DFT results

formula, case, theory, remark, "dopant or impurity segregation energy, bulk Ru substitutional site as zero (negative if trapped) [eV]"
hcp-Ru STGB (11-21)[1-100] with Cr solute, "replacing Ru at the most compressed boundary site, coverage of one solute atom per 0.84 nm²", DFT (r2SCAN), this method missed its lab check, -0.08